r2SCAN meta-GGA run on CdAg₂SiTe₃S in Cm, No. 8 finished: lattice thermal conductivity along a at 300 K by the Boltzmann equation in r2SCAN = 0.79 W/(m K), lattice thermal conductivity along b at 300 K by the Boltzmann equation in r2SCAN = 0.76 W/(m K), lattice thermal conductivity along c at 300 K by the Boltzmann equation in r2SCAN = 0.76 W/(m K), free path beyond which half of the heat is carried at 300 K by the Boltzmann equation in r2SCAN = 43.8 nm, mean lattice thermal conductivity with one isotope of each element at 300 K by the Boltzmann equation in r2SCAN = 0.75 W/(m K), share of the heat-carrying phonons' scattering that is by four-phonon collisions at 300 K by the Boltzmann equation in r2SCAN = 23.1 %
r²SCAN, for the best-conducting or the mean polarisation run on Zn₄Mg₂Sr in Immm, No. 71 finished: energy of the lowest plasmon for the best-conducting or the mean polarisation = 11.63 eV
r²SCAN+DMFT at 600 K with a fixed double counting, paramagnetic, with an assumed rate for phonons run on diiron silicide (Fe₂Si) in P-3m1, No. 164 finished: paramagnet's resistivity at 600 K by DMFT = 197 μΩ cm, paramagnet's Seebeck coefficient at 600 K by DMFT = -24 μV/K
r2SCAN meta-GGA run on GaFe₄Mn in P-1, No. 2 finished: width of the hyperbolic range of photon energy = 0.00 eV, chroma C* = 4, lightness L* = 78, redness a* = 1, yellowness b* = 4, least plasma energy over polarisations = 4.18 eV
r2SCAN meta-GGA run on spinel Rh₂CuS₄ in Fd-3m, No. 227 finished: phonon-limited resistivity at 300 K = 206.6 μΩ cm; vs expt.: resistivity = 1585 μΩ cm (spinel, 298 K)
HSE06 hybrid DFT run on Ti₂Ca₃O₇ in Cmc2₁, No. 36 (remark: with a line 98% as strong at 125 cm⁻¹) finished: frequency of the strongest infrared line in HSE06 = 348 cm⁻¹
strained cells' stresses (r²SCAN+rVV10) run on AuRb₅I₄ in I4/mmm, No. 139, temperature: 300, bands: hse06, carriers: holes, doping: 19 finished: longitudinal modulus, as AMSET was given it = 20 GPa
r²SCAN+U run on Cs2KMoF6 in Fm-3m, (110) surface finished: surface energy = 0.37 J/m²
r²SCAN+rVV10 run on ordered MgSe₀.₅S₀.₅ in R-3m, No. 166, temperature: 300 finished: lattice thermal conductivity in its best direction at 300 K by the Boltzmann equation in r2SCAN = 6.05 W/(m K), mean lattice thermal conductivity with one isotope of each element at 300 K by the Boltzmann equation in r2SCAN = 6.24 W/(m K), share of the heat-carrying phonons' scattering that is by four-phonon collisions at 300 K by the Boltzmann equation in r2SCAN = 11.6 %, free path beyond which half of the heat is carried at 300 K by the Boltzmann equation in r2SCAN = 15.9 nm, lattice thermal conductivity along a at 300 K by the Boltzmann equation in r2SCAN = 6.05 W/(m K), lattice thermal conductivity along b at 300 K by the Boltzmann equation in r2SCAN = 6.05 W/(m K)
r2SCAN meta-GGA run on V₂B in I4/m, No. 87, (0 0 1)-oriented surface finished: work function = 5.27 eV
r2SCAN meta-GGA run on rock-salt manganous oxide in Fm-3m, No. 225 finished: density = 5.48 g/cm³, cohesive energy = 4.91 eV/atom; vs expt.: density = 5.37 g/cm³ (manganosite, cubic), cohesive energy = 219 kcal/mol (six-coordinate structure)
Boltzmann equation in PBEsol run on Zn₂HgTe₃ in Cc, No. 9, temperature: 300 finished: mean lattice thermal conductivity at 300 K by the Boltzmann equation in PBEsol = 2.24 W/(m K), lattice thermal conductivity in its worst direction at 300 K by the Boltzmann equation in PBEsol = 1.96 W/(m K), ratio of the best direction's lattice thermal conductivity to the worst's at 300 K by the Boltzmann equation in PBEsol = 1.24, mean width of the phonons, as a share of their frequency, at 300 K by the Boltzmann equation in PBEsol = 2.07 %, share of the lattice thermal conductivity that is tunnelling between modes at 300 K by the Boltzmann equation in PBEsol = 4.25 %
HSE06 hybrid DFT run on Zr₄YO₉ in P1, No. 1 finished: calculated least direct gap = 1.07 eV, calculated band gap with spin-orbit coupling = 0.96 eV
GW (G0W0 from r²SCAN) run on Sb2AsS2 in C2/m, start: r²SCAN finished: calculated band gap = 0.65 eV
r2SCAN meta-GGA run on PdFe₅ in Cmmm, No. 65, (0 2 1)-oriented surface finished: surface energy = 2.30 J/m²
r2SCAN meta-GGA run on Nb₃ScC₄ in C2/m, No. 12 finished: shear modulus = 204 GPa, Young's modulus = 492 GPa